Computed values

| Formula | Space group | Functional | Electron density of states mass [m_e] | Effective density of conduction states at 300 K [per cm³] | Distance to the next conduction band of its spin [eV] | Distance to the conduction bottom of the other spin [eV] | Hole mass [m_e] | Hole density of states mass [m_e] |
|---|---|---|---|---|---|---|---|---|
| AmF8Fr2 | I4/mmm | DFT (r2SCAN) | 6.6 | 4.2e+20 | 0.00 | 1.46 | 14 | 7.8 |